Calculated properties

Within r2SCAN, CuSn2Sb3 (P3m1) is found to have a magnetization M of 0.00 Bohr magnetons per atom. CuGa3As2Se2 (P-4m2) was studied in r2SCAN, where its magnetization M equals 0.00 Bohr magnetons per atom. Within r2SCAN+rVV10, chalcopyrite cadmium tin phosphide is found to have a magnetization M of 0.00 Bohr magnetons per atom. Within r2SCAN, Ba3Bi2TeO9 (P-3c1) is found to have a magnetization M of 0.00 Bohr magnetons per atom. magnesium nickel oxide (MgNi2O3) (Immm) was studied in r2SCAN+rVV10, where its magnetization M equals 0.00 Bohr magnetons per atom. Within r2SCAN, iron aluminum boride (Fe10AlB3) (Fm-3m) is found to have a magnetization M of 1.67 Bohr magnetons per atom. erbium aluminum germanide (Er6Al2Ge7) (C2/m) was studied in r2SCAN (remark: 4f moments left out), where its magnetization M equals 0.00 Bohr magnetons per atom. intermetallic Nb4Sn3 (I-43d) was studied in r2SCAN, where its magnetization M equals 0.00 Bohr magnetons per atom. Within r2SCAN+U, Ni1 O4 Te1 (P2_1/c) is found to have a magnetization M of 0.00 Bohr magnetons per atom. intermetallic Ti6AlSn (P-6m2) was studied in r2SCAN, where its magnetization M equals 0.00 Bohr magnetons per atom. lithium palladium phosphide (Li2Pd5P3) (C2/c) was studied in r2SCAN, where its magnetization M equals 0.00 Bohr magnetons per atom. Within r2SCAN, silver metasilicate (P2_12_12_1) is found to have a magnetization M of 0.00 Bohr magnetons per atom. Within r2SCAN+rVV10, ordered MgTe0.75Se0.25 (P-4m2) is found to have a magnetization M of 0.00 Bohr magnetons per atom. lanthanum nickel zinc germanide (La2Ni4ZnGe3) (P4mm) was studied in r2SCAN (remark: the magnetic order is undecided), where its magnetization M equals 0.09 Bohr magnetons per atom. intermetallic HfNbAg (P4/nmm) was studied in r2SCAN, where its magnetization M equals 0.00 Bohr magnetons per atom. orthorhombic dichromium boride was studied in r2SCAN, where its magnetization M equals 0.00 Bohr magnetons per atom. TaIr (Pmma) was studied in r2SCAN, where its magnetization M equals 0.00 Bohr magnetons per atom. lanthanum tin selenide (La2SnSe) (R-3m) was studied in r2SCAN+rVV10, where its magnetization M equals 0.00 Bohr magnetons per atom. Within r2SCAN, intermetallic ErScIn (P6_3/mmc) (remark: 4f moments left out) is found to have a magnetization M of 0.26 Bohr magnetons per atom. MgCdZn2S4 (I-4) was studied in r2SCAN, where its magnetization M equals 0.00 Bohr magnetons per atom. Within r2SCAN, HfZn5 (Cmmm) is found to have a magnetization M of 0.00 Bohr magnetons per atom. Within r2SCAN, pyroxene-type BiGaO3 is found to have a magnetization M of 0.00 Bohr magnetons per atom. Within r2SCAN, intermetallic La4Rh2Au (I-42d) is found to have a magnetization M of 0.00 Bohr magnetons per atom. Within r2SCAN, intermetallic MoZnAl2 (I4/mmm) is found to have a magnetization M of 0.00 Bohr magnetons per atom.